Calculated properties

| Crystal | Symmetry | Case | Theory | Remark | Result | lab value |
|---|---|---|---|---|---|---|
| Cs2ZnSi | Cmcm | (010) surface, 7.8 Å film | HSE06 | - | electron work function 2.01 eV | - |
| AgYBaS2Se | No. 63 | neutral Ba self-interstitial, simulation box of 36 atoms | PBEsol | - | calculated widest gap in the density of states around EF 1.208 eV; calculated energy gap between occupied and unoccupied states 0.000 eV | - |
| Au12Ge | No. 204 | (001) slab, 7.7 Å thin film | HISS | doubtful: it includes the strain energy of another functional's geometry | surface energy γ 0.89 J m⁻² | - |
| Ag2Mg4Ca | No. 136 | - | r2SCAN-L | - | density of states within about 0.4 eV of the Fermi energy 0.422 states/eV per atom | - |
| AgHfGe2 | No. 129 | (100) slab, 7.7 Å thin film | PBEsol | - | electron work function 4.61 eV | - |
| Ba2CaAu | R3m | neutral O interstitial, 28-atom cell, from the pure elements | MACE-MPA-0 (machine-learned potential) | - | formation energy -5.43 eV | - |
| In3GaP3As | Amm2 | Zn substituting for Ga, 1 in 4 | HSE06 | - | calculated widest gap in the density of states around EF 1.226 eV; calculated energy gap between occupied and unoccupied states 0.000 eV | - |
| α-As2Te3 | No. 12 | Nb incorporated on the As sublattice (3-fold site), 1 out of 12 | rVV10 | - | a 14.09 Å; b 4.130 Å; c-axis lattice parameter 10.28 Å; mean dopant–neighbour distance over the 3 closest atoms 2.892 Å; relative change in volume per atom -2.788 % | - |
| In4Mg7Ca3 | No. 2 | - | r2SCAN | - | a 4.778 Å; b 8.958 Å; c-axis lattice parameter 9.404 Å | - |
| CuF3 | No. 204 | neutral Cu self-interstitial, simulation box of 32 atoms | r2SCAN+D4 | - | density of states within about 0.4 eV of the Fermi energy 0.442 states/eV per atom | - |
| Ta2TiZrSi8 | No. 5 | Nb incorporated on the Ta sublattice, 1 out of 6 | HSE06 | - | energy of substitution -0.44 eV | - |
| SnSrO3 | No. 74 | W incorporated on the Sn sublattice, 1 out of 6 | HSE06 | - | calculated widest gap in the density of states around EF 3.188 eV; calculated energy gap between occupied and unoccupied states 0.543 eV; net spin magnetisation per cell 2 μB; maximum spin magnetic moment on a single atom 1.518 μB | SnSrO3 (Pnma): optical gap 3.88 eV (298 K, direct allowed, undoped sample, UV-visible absorption) |
| Co3Rh2 | No. 166 | (10-11) slab, 6.7 Å thin film | r2SCAN | - | mean nearest-neighbor separation 2.454 Å; extent of the slab's atomic coordinates along the surface normal 6.100 Å; closest atom–atom distance 2.369 Å | - |
| stannite ZnCu2GeSe4 | No. 121 | Cr incorporated on the Cu sublattice, 1 out of 8 | r2SCAN | doubtful: the moment doesn't fit the electron count, so bands are partly filled on this k-mesh | net spin magnetisation per cell 4.671 μB; maximum spin magnetic moment on a single atom 3.960 μB | - |
| Ga4Zn7Ag | No. 164 | - | r2SCAN+SOC | - | density of states within about 0.4 eV of the Fermi energy 0.257 states/eV per atom | - |
| Fe2Si | No. 164 | In incorporated on the Si sublattice, 1 out of 12 | PBEsol+DMFT | - | max. long-lived d moment (PM state) 2.322 μB; largest instantaneous d-shell magnetic moment 2.591 μB | - |
| TiVInC | P63mc | neutral In vacancy, 32-atom cell | r2SCAN+D3(BJ)-ATM | - | spin polarization near EF 10.78 %; maximum spin magnetic moment on a single atom 0.848 μB | - |
| La2Ir6Zn | P-3m1 | - | PET-OMAD-S (machine-learned potential) | - | bulk modulus K 144 GPa | - |
| natisite-type TiNa2GeO5 | - | Sb incorporated on the Ge sublattice, 1 out of 4 | r2SCAN+D3(BJ)-ATM | - | energy of substitution 3.21 eV | - |
| Sr3AgIn | - | (001) film, about 11 Å thick ({110} on the underlying tetragonal axes), with Tl for the outermost In | HISS | doubtful | density of states within about 0.2 eV of the Fermi energy 0.736 states/eV per atom | - |
| Ga3Pt2La2Ge3 | No. 5 | - | MS0 | doubtful: it includes the strain energy of another functional's geometry | formation enthalpy -0.92 eV per atom | - |
| SnPd | - | (110) thin film, approx. thickness 10 Å, Si instead of the outermost Sn | HSE06 | - | density of states within about 0.2 eV of the Fermi energy 0.265 states/eV per atom | - |
| PdCrWMoN | No. 47 | - | r2SCAN | - | density of states within about 0.4 eV of the Fermi energy 0.884 states/eV per atom; ΔE_mix vs. P4/mmm Mo2CrPdN and P4/mmm W2CrPdN 32.89 meV/atom | - |
| RhBaTeO6 | No. 149 | (11-20) slab, 5.2 Å thin film | r2SCAN | - | mean nearest-neighbor separation 1.933 Å; extent of the slab's atomic coordinates along the surface normal 5.018 Å; closest atom–atom distance 1.809 Å | - |
| BiAu | - | (001) thin film, slab thickness of about 12 Å | HSE06 | - | electron work function 4.50 eV | - |
| RhScLaSi2 | No. 119 | neutral Rh monovacancy, simulation box of 25 atoms | r2SCAN | - | average outward displacement of the defect's nearest neighbors 0.242 Å; max. displacement of host atoms 0.247 Å | - |
| InPdTiMg | No. 99 | Co incorporated on the Pd sublattice, Co doping level: 12.5% | r2SCAN | - | a 3.093 Å; c-axis lattice parameter 7.540 Å; mean dopant–neighbour distance over the 12 closest atoms 2.832 Å; relative change in volume per atom -0.591 % | - |
| AuMgKSe2 | No. 13 | - | r2SCAN | - | a 7.339 Å; b 5.658 Å; c-axis lattice parameter 6.932 Å | - |
| LiPtLa2InMg3 | No. 8 | - | HSEsol | doubtful: it includes the strain energy of another functional's geometry | ΔE_mix vs. Amm2 Mg4La2PtLi and Amm2 In4La2PtLi -11.84 meV/atom | - |
| Ga2Ag3Sr | No. 191 | neutral Sr self-interstitial, simulation box of 36 atoms | r2SCAN+D4 | - | density of states within about 0.4 eV of the Fermi energy 0.411 states/eV per atom | - |
| PtPdTeSe3 | Pc | neutral Pd interstitial, 24-atom cell | optB88-vdW | - | density of states within about 0.4 eV of the Fermi energy 0.384 states/eV per atom | - |
| Cu2PtCo | No. 119 | - | EAM (force field) | without LO-TO splitting | highest-frequency Γ mode without LO–TO splitting 275 cm-1 | - |